At the HSE06 on r2SCAN geometries level, InAlP2 (P-4m2) with Sn on 12.5% of the In sites (1.4×10²¹ cm⁻³) (ordered alloy, periodic array of neutral dopants, at the undoped r2SCAN lattice, no spin-orbit coupling) (remark: not checked against measurements) shows a calculated mean energy of the majority-spin Sn s level in the gap (above the valence band edge) of 2.16 eV, a calculated bottom of the majority-spin Sn s level in the gap (above the valence band edge) of 2.06 eV, a calculated top of the majority-spin Sn s level in the gap (above the valence band edge) of 2.23 eV, a filling of the majority-spin Sn s level in the gap of 99 % and a share on Sn of the majority-spin Sn s level in the gap of 29 %.